{"compound": "stenonite (Sr₂AlCO₃F₅)", "method": "r²SCAN", "modulus of elasticity in shear [GPa]": 31.5, "modulus of elasticity [GPa]": 81.7, "ν": 0.30, "theoretical density [g/cm^3]": 3.85, "modulus of hydrostatic compression [GPa]": 64.9, "elastic anisotropy index Aᵁ": 1.4, "experiment": "density 3.86 g/cm³ (stenonite, monoclinic)"}